Formula & Case & Functional & Bond length between Cr and the ligand O atom [Å] & Shortest bond length from Cr to oxo [Å] & Longest bond length from Cr to oxo [Å] \\
\hline
[CrO$_{3}$(O$_{2}$)]²⁻ dianion in the aqueous phase & tetrahedral, singlet, ligand bound by 1 O; ligand, in any protonation state: peroxide & B3LYP-D4/C-PCM with no outer waters & 1.766 & 1.611 & 1.625 \\